First-principles data

compound & symmetry & system & method & remark & surface energy [J/m^2] \\
\hline
intermetallic Sc3Cu(010) & Pnma & 13.0 Å film & PET-OMat-S+D3(BJ) (machine-learned potential) & doubtful & 1.73 \\
GaAlBi2 & R3m & (11-20) surface, 9.0 Å film & HISS & doubtful: it includes the strain energy of another functional's geometry & 0.45 \\
TaNb2W8 & C2/m & (001) surface, 13.7 Å film & PBEsol & - & 3.77 \\
NpAsTe(100) & P4/nmm & 8.1 Å film & PET-OMat-S (machine-learned potential) & - & 0.81 \\
silver aluminum sulfide AgAlS2 & Pna2_1 & (100) surface, 16.4 Å film & PBEsol & - & 0.50 \\
magnesium cadmium mercury selenide Mg2CdHgSe4 & P3m1 & (11-20) surface, 6.4 Å film & N12 & doubtful: it includes the strain energy of another functional's geometry & 0.27 \\
ordered Mg0.4Zn0.6S(100) & Imm2 & 5.8 Å film & HSE06 & - & 0.56 \\
intermetallic Ca2AuGa(110) & Fm-3m & 7.6 Å film & HSE06 & doubtful: it includes the strain energy of another functional's geometry & 0.71 \\
YIrZn & Cmcm & (100) surface, 6.2 Å film & r2SCAN & - & 1.48 \\
zirconium titanium niobium nitride Zr2TiNbN4 & P4mm & (110) surface, 8.9 Å film & r2SCAN+SOC & doubtful: it includes the strain energy of another functional's geometry & 1.35 \\
CdZnS2 & Pmc21 & (010) surface, 20.6 Å film & HSE06 & - & 0.41 \\
NbPtSi & Pnma & (001) surface, 14.7 Å film & LDA & doubtful: it includes the strain energy of another functional's geometry & 2.72 \\
HoNiBi & F-43m & (110) surface, 4.5 Å film & PBEsol+SOC & - & 1.05 \\
intermetallic Pd8AuSn2(010) & Immm & 10.8 Å film & HSE06 & doubtful: it includes the strain energy of another functional's geometry & 1.38 \\
intermetallic TaRh2Zn(100) & I4/mmm & 8.1 Å film & HSE06 & doubtful: it includes the strain energy of another functional's geometry & 2.54 \\
Cd3SSe2(010) & Cc & 19.1 Å film & WC & doubtful: it includes the strain energy of another functional's geometry & 0.36 \\
intermetallic Sc2Pd2Ag(100) & P4/mbm & 14.7 Å film & PBEsol & - & 1.56 \\
tantalum iron silicide TaFeSi & Pnma & (100) surface, 6.1 Å film & HSE06 & doubtful: it includes the strain energy of another functional's geometry & 2.19 \\
Nb8Fe & Fmmm & (001) surface, 13.6 Å film & MACE-MPA-0 (machine-learned potential) & - & 2.18 \\
intermetallic LaSc2Rh9(100) & C2/m & 8.4 Å film & vdW-DF3-opt2 & doubtful: it includes the strain energy of another functional's geometry & 2.07 \\
Ta2Nb2CN3(11-20) & P-3m1 & 7.7 Å film & PBEsol & - & 2.71 \\
intermetallic Ca3Ni4In4(001) & I-43m & 3.8 Å film & HSE06 & doubtful: it includes the strain energy of another functional's geometry & 1.09 \\
hafnium germanide HfGe2 & P6_222 & (0001) surface, 16.3 Å film & HSEsol & doubtful: it includes the strain energy of another functional's geometry & 1.91 \\
lanthanum bismuth oxide LaBiO4 & C2/c & (001) surface, 6.2 Å film & BLYP & doubtful: it includes the strain energy of another functional's geometry & 0.73 \\
Zr3SiO(100) & Cmcm & 5.2 Å film & PBEsol & - & 2.08 \\
intermetallic TaWMo2(010) & Immm & 6.7 Å film & r2SCAN+SOC & - & 3.24 \\
Ag2AlBO4(100) & I-4 & 4.8 Å film & optPBE-vdW & doubtful: it includes the strain energy of another functional's geometry & 1.27 \\
intermetallic NiAgCu3(11-20) & R3m & 3.9 Å film & PET-OMat-S (machine-learned potential) & - & 1.48 \\
scandium oxide Sc4O & Cmce & (110) surface, 11.2 Å film & HSE06 & doubtful: it includes the strain energy of another functional's geometry & 1.47 \\
scandium ruthenium phosphide ScRu2P2 & I4/mmm & (100) surface, 6.0 Å film & optB86b-vdW & doubtful: it includes the strain energy of another functional's geometry & 2.22 \\
intermetallic Y2Pt6Al(001) & C2/m & 6.0 Å film & r2SCAN & - & 0.94 \\
yttrium scandium telluride YScTe3 & P2_1/m & (010) surface, 6.3 Å film & HISS+SOC & doubtful: it includes the strain energy of another functional's geometry & 0.65 \\